Q: What does BLYP give for Pt3ZnPb2 (space group Cmcm)?
A: The density of states within about 0.4 eV of the Fermi level is 0.371 states/eV per atom.

Q: What does optPBE-vdW give for a Ni dopant on a Fe site in Fe3Te8 (space group R-3) (1 in 9)?
A: The density of states within about 0.4 eV of the Fermi level is 0.710 states/eV per atom, the net spin moment of the cell is 5.098 μB and the largest spin moment on one atom is 0.989 μB.

Task: estimate the N12 result for Hf8InGaC4Te2 (space group Imm2).
Answer: density of states within about 0.4 eV of the Fermi level 0.266 states/eV per atom

Q: What does HSE06 give for a neutral Nb vacancy (next to 3 C and 3 N) in HfNbCN (space group P3m1) (32-atom cell)?
A: The density of states within about 0.4 eV of the Fermi level is 0.258 states/eV per atom.

Task: estimate the SG4 result for a neutral Zr vacancy in ZrAuGe2 (space group P4/mmm) (32-atom cell).
Answer: density of states within about 0.4 eV of the Fermi level 0.491 states/eV per atom

Q: What does r²SCAN give for a B dopant on a P site (site 1 of 2) in La4P3F (space group Cmmm) (1 in 12)?
A: The density of states within about 0.4 eV of the Fermi level is 0.383 states/eV per atom.

Task: estimate the r²SCAN result for the neutral Nb self-interstitial in AlNbCN (space group P3m1) (36-atom cell).
Answer: density of states within about 0.4 eV of the Fermi level 0.241 states/eV per atom

Q: What does HISS give for Ti3AgS6 (space group P-31c)?
A: The density of states within about 0.4 eV of the Fermi level is 0.337 states/eV per atom.